Computed values

## zinc-blende GaAs in F-43m, Ti on Ga's site, charge -1, spin 1, about Td symmetry, nucleus: Ti with 4 As at 2.54 Å, part of the defect and with the most spin
DD-PBE0 on HSE06 geometries results
remark: transition-metal guests' couplings missed their lab check; much of the isotropic part may be the PAW potential's error; the orbital term is left out, and may be large
⁴⁷Ti isotropic hyperfine coupling constant: 17.5 MHz

## anatase TiO2 in I41/amd, Al on Ti's site next to N on O's site, charge +1, spin 1/2, about Cs symmetry, nucleus: Ti with 6 O at 1.91 to 1.97 Å, 4.3 Å from the atom with the most spin, mean of 2 alike
HSE06 results
⁴⁷Ti isotropic hyperfine coupling constant: -0.90 MHz
axial component of the ⁴⁷Ti hyperfine tensor, (A∥ − a_iso)/2: -0.12 MHz
⁴⁷Ti QCC: 11.0 MHz
quadrupolar asymmetry parameter ηQ: 0.45
Voronoi atomic spin population ρ: 0.000 electrons

## β-Ga₂O₃, Ti_Ga–Ca_Ga pair, charge +1, spin 1/2, on the Ga site with 6 O at a mean 2.00 Å and the Ga site with 6 O at a mean 2.00 Å, about C1 symmetry, nucleus: Ti with 6 O at 1.81 to 2.11 Å, part of the defect, 5.12 Å from the atom with the most spin
r²SCAN on HSE06 geometries results
remark: transition-metal guests' couplings missed their lab check; in a test radical the isotropic part was over 25% off the all-electron value
⁴⁷Ti isotropic hyperfine coupling constant: 0.04 MHz
axial component of the ⁴⁷Ti hyperfine tensor, (A∥ − a_iso)/2: -0.02 MHz

## 4H-SiC, Ti_Si–C_Si pair, 4H polytype, charge -1, spin 1/2, on the quasi-cubic site of Si and the quasi-cubic site of Si, about C1 symmetry, nucleus: Ti with 4 C at 2.05 to 2.10 Å, part of the defect and with the most spin
r²SCAN on HSE06 geometries results
remark: transition-metal guests' couplings missed their lab check; much of the isotropic part may be the PAW potential's error; the orbital term is left out, and may be large; in a test radical the isotropic part was over 25% off the all-electron value
⁴⁷Ti isotropic hyperfine coupling constant: 5.47 MHz

## tetragonal SrTiO3 in I4/mcm, Ru on Ti's site, charge +1, spin 3/2, about C1 symmetry, nucleus: Ti with 6 O at 1.87 to 2.04 Å, 3.93 Å from the atom with the most spin, mean of 3 alike
r²SCAN on HSE06 geometries results
remark: hardly checked against measurements for such a metal; some of the distortion may be the host's own; in a test radical the isotropic part was over 25% off the all-electron value
⁴⁷Ti isotropic hyperfine coupling constant: 0.63 MHz
axial component of the ⁴⁷Ti hyperfine tensor, (A∥ − a_iso)/2: -0.04 MHz